Computed values

As dangling bond (back-bonds to one As, one Ga and one In) near Al2O3 on In0.5Ga0.5As(001) with an As-terminated surface, 1.4 Å into the In0.5Ga0.5As from interface 2, the lower As-terminated (001) face of In0.5Ga0.5As against Al2O3, total charge 0, reaction: As-H → bare As + H in a nearby bond / HISS (remark: one path at one site in one model; the bonds that change differ from those named; not checked against measurements) / energy of the transition state relative to the neutral passivated site alone: 1.18 eV / energy of the final state relative to the neutral passivated site alone: -0.48 eV